Sc3Cd2In (space group P4/mmm) by BEEF-vdW (remark: without LO-TO splitting) => highest phonon wavenumber at q = 0 (without LO–TO splitting) 183 cm-1
LaMnGe (space group Pmmn), parallel spin alignment by HSE06 => magnetization M 1.27 μB per atom
Ni5Mn3 (space group I4/mmm) by r2SCAN => average volume per atom 11.8 Å3/atom
HfWN (space group P4/nmm) by PBEsol (remark: without LO-TO splitting) => highest phonon wavenumber at q = 0 (without LO–TO splitting) 601 cm-1
Mo2Ag2CuAl3 (space group P4mm) by r2SCAN => lattice parameter a 3.812 Å, c-axis lattice parameter 8.345 Å, ρ 7.563 g/cc, mean nearest-neighbor separation 2.688 Å
Fe5Si7 (space group I4mm) by PBEsol => average volume per atom 12.4 Å3/atom
AuCu2In2 (space group I4mm) by HSE06 => E_form -0.02 eV/atom
C8H5ClP4 (space group P-1) by r2SCAN+D4 => average volume per atom 13.9 Å3/atom
CdSnSi2O6 (space group R-3) by r2SCAN+rVV10 => ρ 5.227 g/cc, mean nearest-neighbor separation 1.855 Å, lattice parameter a 4.800 Å, c-axis lattice parameter 36.61 Å, average of the 3 shortest interatomic distances from the Cd site 2.102 Å
Ni3Ag6InSb (space group Cm) by r2SCAN => calculated VBM–CBM gap 0.00 eV
BaNiO2 (space group Cmcm), +2.4% biaxial (100) strain at constant perpendicular cell length by r2SCAN (remark: doubtful) => electron effective mass m* 1.56 m_0
In4GaBN6 (space group P3) by PBEsol (remark: doubtful: the gap is so narrow that the bands may be inverted) => electron effective mass m* 0.06 m_0
Si3Ge6C (space group R3m), +2% uniaxial strain along [0001] by r2SCAN => density of states within about 0.2 eV of the Fermi energy 0.052 states/eV per atom, strain energy 4.551 meV/atom, σ (uniaxial, tension positive) 3.711 GPa
Rh3IrAl4 (space group P4/mmm) by WC => density of states within about 0.2 eV of the Fermi energy 0.303 states/eV per atom
C28H12F4N4O2S2 (space group P-1), pressure: 3 GPa by rVV10 (remark: doubtful: the cell isn't fully relaxed) => calculated minimum direct band gap 0.324 eV
BaSn2O3 (space group C2/c) by vdW-DF-C09 (remark: doubtful) => electron effective mass m* 0.63 m_0
Al2GeSe (space group I-42d), -2.4% biaxial strain in the (001) plane, other dimensions held by r2SCAN+D3(BJ) => electron effective mass m* 0.32 m_0
Ta2CuCS2 (space group P3m1) by PBEsol (remark: without LO-TO splitting) => highest phonon wavenumber at q = 0 (without LO–TO splitting) 667 cm-1
Zn3NbAu4 (space group P4/mmm) by PBEsol => density of states within about 0.2 eV of the Fermi energy 0.393 states/eV per atom, G_VRH 43.05 GPa, Hill Young's modulus EH 118.3 GPa, C11 187.5 GPa, C12 139.9 GPa, C13 143.2 GPa
ScPb2TaO6 (space group P4/mmm) by r2SCAN (remark: doubtful) => direction-averaged hole mass mh (harmonic mean) 0.520 m_0
Cd3NbAu4 (space group P4/mmm) by PBEsol => average volume per atom 17.9 Å3/atom
Fe4CoNi3 (space group P4/mmm) by PBEsol => magnetization M 1.67 μB per atom
V2FeNi5 (space group Cmmm) by PBEsol+DMFT => largest lasting magnetic moment of any d shell in the paramagnetic regime 1.027 Bohr magnetons, largest instantaneous d-shell moment m_inst 2.013 Bohr magnetons, m*/m_band 1.783
Nb6Re (space group R-3) by PBEsol => average volume per atom 16.9 Å3/atom